Simulation summary

NbB₅O₁₀ (P2₁/c) by r²SCAN => niobium electric field gradient (V_zz) 1.53 ×10²¹ V/m², electric field gradient asymmetry η at the niobium nucleus 0.51, magnitude of e²qQ/h at the Nb site 11.8 MHz, max. NQR freq. (Nb) 1.93 MHz
Rb₂LiUCl₆ (Fm-3m) by r²SCAN+U => E_above_hull 42 meV/atom, density 3.53 g/cc
NiTeSe₂ (R-3m) by r²SCAN => number of electrons in occupied 3d states per Ni atom 8.6, E_F-referenced center of mass of the occupied Ni 3d partial DOS -2.50 eV, number of electrons in occupied 5s states per Te atom 2.0, E_F-referenced center of mass of the occupied Te 5s partial DOS -11.06 eV, number of electrons in occupied 5p states per Te atom 3.8, E_F-referenced center of mass of the occupied Te 5p partial DOS -2.79 eV
Zn2As2O7 (C2/c) by HSE => theoretical VBM–CBM gap 4.17 eV